Calculated properties

| compound | case | functional | remark | quadrupole coupling C_Q of ⁷¹Ga [MHz] | field-gradient asymmetry η |
|---|---|---|---|---|---|
| amorphous InGaZnO4 | Ga atom (bonded to 4 O; to 5 O without the defect; 3.95 Å from the defect) at an O vacancy (charge +2; the missing O was bonded to 1 In, 1 Ga and 1 Zn; nearest metals In at 2.2 Å, Ga at 2.4 Å, Zn at 2.7 Å, Zn at 2.8 Å and In at 3.2 Å) | r²SCAN | such values missed their lab check; a learned potential made the glass | -13.6 | 0.41 |